DFT results

LAK predicts that AlGaSbAs (Cm) (remark: doubtful: it includes the strain energy of another functional's geometry) has a formation energy per atom of -0.34 eV atom⁻¹. GGA-PBEsol gives MnCoPt₃Ni₃ (P-4m2) a formation energy per atom of -0.15 eV atom⁻¹. SevenNet-0 (machine-learned potential) predicts that Si₃Sb₄ (P6₃/m) has a formation energy per atom of 0.35 eV atom⁻¹. GGA-PBEsol gives Cd₄Pd₃AuPb₄ (C222) a formation energy per atom of -0.18 eV atom⁻¹. SevenNet-0 (machine-learned potential) gives Ba₂SnPbO₆ (P4/mmm) a formation energy per atom of -1.97 eV atom⁻¹. MACE-MPA-0 (machine-learned potential) gives KAg₃O₂ (P-3m1) a formation energy per atom of -0.44 eV atom⁻¹. GGA-PBE gives Ga5AlN3Sb3 (Pm) a formation energy per atom of -0.09 eV atom⁻¹. GGA-PBE predicts that Cd4ZnSe5 (Imm2) has a formation energy per atom of -0.64 eV atom⁻¹. PET-MAD-S 1.6 (machine-learned potential) gives Ga₂AlAs₂Bi (I-4m2) a formation energy per atom of -0.32 eV atom⁻¹. GGA-PBE gives MnFePtNi (P4mm) (remark: doubtful: it includes the strain energy of another functional's geometry) a formation energy per atom of -0.12 eV atom⁻¹. GGA-PBE predicts that In₃P₂As (I-4m2) has a formation energy per atom of -0.23 eV atom⁻¹. MACE-MPA-0 (machine-learned potential) gives La₂AsO₂ (I4/mmm) a formation energy per atom of -2.79 eV atom⁻¹. MACE-MPA-0 (machine-learned potential) predicts that MoMn3Ge4 (R3) has a formation energy per atom of -0.16 eV atom⁻¹. rev-vdW-DF2 gives In₅Al₂N₇ (C2) (remark: doubtful: it includes the strain energy of another functional's geometry) a formation energy per atom of -0.43 eV atom⁻¹. r²SCAN+D3(BJ) gives TaWSe₄ (P-3m1) a formation energy per atom of -0.75 eV atom⁻¹. vdW-DF2 predicts that ordered MoSe₁.₅Te₀.₅ (Imm2) (remark: doubtful: it includes the strain energy of another functional's geometry) has a formation energy per atom of -0.31 eV atom⁻¹. GGA-PBE gives tungsten trisulfide (Pm-3m) (remark: doubtful: it includes the strain energy of another functional's geometry) a formation energy per atom of -0.09 eV atom⁻¹. PET-OMat-S (machine-learned potential) gives In8N5P3 (P3m1) a formation energy per atom of 0.07 eV atom⁻¹. DFT-LDA predicts that CuSnZn₂O₄ (C2/m) (remark: doubtful: it includes the strain energy of another functional's geometry) has a formation energy per atom of -1.23 eV atom⁻¹. GGA-PBEsol gives TaNb₂CN₂ (P3m1) a formation energy per atom of -1.03 eV atom⁻¹. GGA-PBEsol gives PdFeTe₂Se₂ (P2/m) a formation energy per atom of -0.27 eV atom⁻¹. AM05 gives NbMoCN (P3m1) a formation energy per atom of -0.51 eV atom⁻¹. PET-MAD-S 1.6 (machine-learned potential) predicts that ordered HfSe₀.₅Te₁.₅ (Pm) has a formation energy per atom of -1.14 eV atom⁻¹. r²SCAN+rVV10 predicts that high-temperature clinopyroxene LiCrSi₂O₆ (ferromagnetic configuration) has a formation energy per atom of -2.84 eV atom⁻¹. r²SCAN gives InGa₃As₃Sb (Pmm2) (remark: doubtful: it includes the strain energy of another functional's geometry) a formation energy per atom of -0.34 eV atom⁻¹. GGA-PBEsol predicts that InGaAlSb₃ (Cm) (ordered Cm structure with 57% unlike-atom pairs) has a formation energy per atom of -0.09 eV atom⁻¹. GGA-PBEsol predicts that Pb₂HfTiO₆ (P4/mmm) (remark: doubtful) has a formation energy per atom of -2.50 eV atom⁻¹. GGA-PBE predicts that a sheet of TaMoS4 has a formation energy per atom of -0.95 eV atom⁻¹. SevenNet-l3i5+D3(BJ) (machine-learned potential) predicts that tetragonal lead titanate (P4mm) has a formation energy per atom of -2.37 eV atom⁻¹. Measurements on it find a formation enthalpy of -1198.7 kJ/mol (macedonite, 298.15 K). GGA-PBEsol predicts that indium nitride has a formation energy per atom of -0.02 eV atom⁻¹. When it is measured, the formation enthalpy is -4.8 kcal/mol (298 K). MACE-MPA-0 (machine-learned potential) gives SnGe₃Si₂N₈ (Pm) a formation energy per atom of -0.36 eV atom⁻¹. DFT-LDA predicts that ordered Cd₀.₂₅Zn₀.₇₅O (Cm) (remark: doubtful: it includes the strain energy of another functional's geometry) has a formation energy per atom of -1.53 eV atom⁻¹.